Computed values

Q: What does PET-OMat-S (machine-learned potential) give for a neutral platinum vacancy in trigonal Pt2Pd7 (space group P-31m) (supercell size: 27 atoms, chemical potential limit: Pd-rich)?
A: The E_f is 1.1 eV.

Task: estimate the HSE06 result for a neutral oxygen vacancy (3-fold site) in tetragonal Zr3TiO8 (space group I-42m) (24-atom host supercell, chemical potentials taken from the elemental phases) (remark: doubtful: it includes the strain energy of another functional's geometry).
Answer: E_f 6.0 eV

Task: estimate the HSE06+D3(BJ) result for a neutral hafnium vacancy (site 1 of 2) in rhombohedral CuInHf2O6 (space group R3) (40-atom host supercell, chemical potentials taken from the elemental phases) (remark: doubtful: it includes the strain energy of another functional's geometry).
Answer: E_f 10.2 eV

Q: What does WC give for a neutral magnesium antisite on the cadmium site (site 2 of 2) in tetragonal Mg5Cd3S8 (space group P-4) (32-atom host supercell, chemical potentials taken from the elemental phases) (remark: doubtful: it includes the strain energy of another functional's geometry)?
A: The E_f is -1.6 eV.

Q: What does PBEsol give for a neutral lead vacancy in orthorhombic Sr3PbTe4 (space group Pmmm) (32-atom host supercell, chemical potentials taken from the elemental phases)?
A: The E_f is 2.9 eV.

Task: estimate the PET-MAD-S 1.6+D3(BJ) (machine-learned potential) result for a neutral copper vacancy in chalcopyrite CuGaTe2 (32-atom host supercell, chemical potentials taken from the elemental phases).
Answer: E_f 0.2 eV

Q: What does r2SCAN give for a neutral phosphorus vacancy in orthorhombic Ga5NP2As2 (space group Imm2) (30-atom host supercell, chemical potentials taken from the elemental phases)?
A: The E_f is 3.3 eV.

Task: estimate the optB88-vdW result for a neutral arsenic vacancy in tetragonal Pt5TlAs (space group P4/mmm) (28-atom host supercell, chemical potentials taken from the elemental phases) (remark: doubtful: it includes the strain energy of another functional's geometry).
Answer: E_f 1.9 eV

Task: estimate the r2SCAN+D3(BJ) result for a neutral oxygen interstitial in monoclinic CaTa2O6 (space group C2/m) (36-atom host supercell, chemical potentials taken from the elemental phases).
Answer: E_f 0.8 eV

Q: What does LDA give for a neutral lead vacancy (site 1 of 3) in orthorhombic Pb5Se3Te2 (space group Immm) (30-atom host supercell, chemical potentials taken from the elemental phases)?
A: The E_f is 1.8 eV.

Q: What does r2SCAN give for a neutral nitrogen vacancy (site 3 of 5) in rhombohedral Sc2In2GaN5 (space group R3m) (30-atom host supercell, chemical potentials taken from the elemental phases) (remark: doubtful: it includes the strain energy of another functional's geometry)?
A: The E_f is 3.5 eV.

Task: estimate the MACE-MPA-0 (machine-learned potential) result for a neutral carbon antisite on the gallium site in rhombohedral Ti2GaC (space group R-3m) (64-atom host supercell, chemical potentials taken from the elemental phases).
Answer: E_f 3.4 eV

Q: What does SG4 give for a neutral Ga vacancy in Zr4Ru5Ga (space group P4/mmm) (40-atom cell, from the pure elements) (remark: doubtful: it includes the strain energy of another functional's geometry)?
A: The E_f is 3.7 eV.

Task: estimate the PBEsol result for a neutral tantalum antisite on the nickel site (site 2 of 5) in tetragonal TaNi14Zn (space group P4/mmm) (32-atom host supercell, chemical potentials taken from the elemental phases).
Answer: E_f -1.2 eV

Q: What does HSE06 give for a neutral platinum vacancy (site 3 of 4) in tetragonal Hf2Pt9Bi (space group P4/mmm) (24-atom host supercell, chemical potentials taken from the elemental phases) (remark: doubtful: it includes the strain energy of another functional's geometry)?
A: The E_f is 2.3 eV.

Q: What does PBEsol give for a neutral aluminum interstitial in trigonal LuAuAl (space group P31m) (27-atom host supercell, chemical potentials taken from the elemental phases)?
A: The E_f is 2.8 eV.